DFT results

We ran DFT (PBE) on nitrogen on the oxygen site (site 3 of 4) in LuYSi<sub>2</sub>O<sub>7</sub> in C2 (14.3% N doping) and found that its calculated largest energy gap near the Fermi level is 3.357 eV and its calculated occupied-unoccupied gap is 0.661 eV.

We ran r2SCAN+D3(BJ) on a sheet of BiSbTe3 in R3m (1 layer) and found that its calculated E<sub>gap</sub> is 1.0 eV.

When TiSi<sub>2</sub>O<sub>6</sub> in C2 is calculated with hybrid DFT (HSE06), the calculated largest energy gap near the Fermi level is 5.936 eV and the calculated occupied-unoccupied gap is 5.936 eV.

We ran PBE0 on Ti<sub>2</sub>SnZrBa<sub>4</sub>O<sub>12</sub> in Pmm2 (remark: doubtful: it includes the strain energy of another functional's geometry) and found that its enthalpy of mixing ΔH<sub>mix</sub> from the Amm2 end members Ba<sub>2</sub>SnTiO<sub>6</sub> and Ba<sub>2</sub>ZrTiO<sub>6</sub> is -8.947 meV atom⁻¹.

We ran DFT (PBEsol) on YGaAl2O6 in R32 and found that its formation enthalpy is -2.8 eV per atom.

We ran DFT (PBEsol) on zinc on the boron site in RbBF<sub>4</sub> (rubidium fluoroborate) in Cmcm (1/6 substitution) and found that its ΔE<sub>sub</sub> is 6.3 eV.

When ScInO<sub>3</sub> (100) in C2/m (film thickness 5.7 Å) is calculated with DFT (PBEsol), the surface energy is 1.0 J/m^2.

When the (11-20) surface of ScAlO<sub>3</sub> (scandium orthoaluminate) in R-3 (film thickness 5.0 Å) is calculated with DFT (r2SCAN), the CBM depth below vacuum is 2.4 eV.

When a neutral Te vacancy in a sheet of GaTe (36-atom cell, Te-rich) is calculated with MACE-MPA-0 (machine-learned potential), the E<sub>f</sub> is 2.3 eV.

When PbHgBa (001) in C2/m (film thickness 18.3 Å) is calculated with r2SCAN+rVV10 (remark: doubtful: it includes the strain energy of another functional's geometry), the surface energy is 0.6 J/m^2.

When the (010) surface of KCNS in Pbcm (13.1 Å film) is calculated with DFT (PBEsol), the surface energy is 0.2 J/m^2.

When the neutral tungsten vacancy (site 2 of 2) in MoW<sub>2</sub>NbSe<sub>8</sub> in Pmm2 (supercell size: 24 atoms, reference: pure elements) is calculated with rev-vdW-DF2, the E<sub>f</sub> is 4.6 eV.